DFT results

LaMg2GaO5 [P-1]
functional: r²SCAN
formation energy: -2.9 eV per atom

Ti2SiAs [#63]
functional: r²SCAN
formation energy: -0.9 eV per atom

Mg5Nb3O12 [#161]
functional: PBEsol
formation energy: -2.7 eV per atom

LiMnOsTcO6 [#5]
functional: r2SCAN+U
formation energy: -1.7 eV per atom

Sr5Sn2Ge [#140]
functional: r²SCAN
formation energy: -0.7 eV per atom

AuSiNS [#126]
functional: r2SCAN+rVV10
formation energy: -0.6 eV per atom

NaMgScTe3 [R3m]
functional: r²SCAN
formation energy: -1.3 eV per atom

BaAg2MnO6 [#4]
functional: r²SCAN
formation energy: -1.4 eV per atom

MnCo5Al6 [#65]
functional: r²SCAN
formation energy: -0.5 eV per atom

Ca4TiO5 [P1]
functional: r2SCAN+U
formation energy: -3.1 eV per atom

Cd33Br64 [#148]
functional: r2SCAN+rVV10
formation energy: -0.9 eV per atom

InRuO4 [#14]
functional: r²SCAN
formation energy: -1.4 eV per atom

infinite-layer CaCuO2
functional: r2SCAN+U
formation energy: -2.1 eV per atom

Ba2Si(BF4)2F6 [#146]
functional: r²SCAN
formation energy: -3.6 eV per atom

Zr2TiCo3NiSn3 [P3m1]
functional: PBEsol
formation energy: -0.6 eV per atom

SrNbWO6 [#14]
functional: r²SCAN
formation energy: -2.8 eV per atom